First-principles data

B3 aluminum antimonide (110), 11.0 Å thick / DFT-LDA / conduction band minimum below the vacuum level: 4.49 eV [lab value: electron affinity = 3.65 eV (single crystal, (110) face, photoelectric threshold minus gap)]
tetragonal lanthanum oxychloride / r2SCAN meta-GGA / calculated band gap E_g: 4.56 eV
rutile MgF2 (space group P42/mnm), (001) surface, 7.6 Å film / DFT (PBEsol) / E_surf: 1.06 J/m²
HfSiC2 (space group P63mc), (11-20) surface, 8.3 Å film / DFT-LDA / conduction band minimum below the vacuum level: 2.88 eV
gallium antimonide (space group P3m1), lead atom occupying a gallium lattice site, on 1 of 18 sublattice sites / PET-OMAD-S (machine-learned potential) / substitutional energy: 0.88 eV
La2NiSnO6 (010) (space group P21/c), 11.6 Å thick / DFT (PBE) / magnetic moment per atom: 0.20 Bohr magnetons per atom
zinc-blende aluminum arsenide (110), 8.1 Å thick / DFT (PBEsol) / E_surf: 0.80 J/m²
ordered PtGe0.5Si0.5 (100) (space group Pmma), 9.9 Å thick / PET-OMAD-S (machine-learned potential) / E_surf: 0.69 J/m²
AsSbSTe2, neutral antimony monovacancy in a sheet, +1.6% in-plane biaxial strain, 35-atom supercell / DFT (PBE) (remark: doubtful) / electron work function: 5.78 eV
ordered Zr0.5Ti0.5PtSi (space group Pmn21) / r2SCAN meta-GGA / formation enthalpy: -1.15 eV per atom
GeSb2S2Te2, 2D sheet / DFT (PBEsol) (remark: doubtful) / conduction band minimum below the vacuum level: 5.06 eV
RuNiAl2 (space group P4/mmm) / DFT (PBEsol) / lattice parameter a: 2.971 Å / c-axis lattice parameter: 5.676 Å / mass per unit volume: 7.082 g cm⁻³ / mean NN distance: 2.534 Å / minimum interatomic distance: 2.533 Å